[transition-state theory on r2SCAN+rVV10] bare TiN(100), tetrakis(dimethylamido)hafnium adsorbed on a full inhibitor layer of aniline (bound by aniline → C6H6N* + ½ H2; 4.5 per nm²), less one molecule per cell,, 1.78 nm² cell (remark: not checked against measurements; with estimated vibrations): decadic logarithm of the molecular desorption rate constant in s⁻¹ at 150 °C = 12.0
[transition-state theory on r2SCAN+rVV10] clean (111) surface of copper, tricarbonyl(trimethylenemethane)ruthenium adsorbed on a full inhibitor layer of pyridine (bound by pyridine → C5H4N* + ½ H2; 4.7 per nm²), supercell area of 1.48 nm² (remark: not checked against measurements; with estimated vibrations): decadic logarithm of the molecular desorption rate constant in s⁻¹ at 150 °C = 12.9
[transition-state theory on rev-vdW-DF2//r2SCAN+rVV10] a-HfO2 with a surface OH coverage of 6.7 per nm², tricarbonyl(trimethylenemethane)ruthenium adsorbed on a full inhibitor layer of 3-hexyne (bound by hexyne + H* → C6H11*; 2.5 per nm²), supercell area of 1.19 nm² (remark: not checked against measurements; one patch of a glass that a learned potential made; with estimated vibrations): decadic logarithm of the molecular desorption rate constant in s⁻¹ at 150 °C = 12.2
[transition-state theory on rev-vdW-DF2//r2SCAN+rVV10] clean (0001) surface of ruthenium, bis(cyclopentadienyl)ruthenium adsorbed on a full inhibitor layer of acetic acid (bound by AcOH → C2H3O2* + ½ H2; 7.6 per nm²), less one molecule per cell,, supercell area of 1.57 nm² (remark: not checked against measurements; with estimated vibrations): decadic logarithm of the molecular desorption rate constant in s⁻¹ at 150 °C = 12.9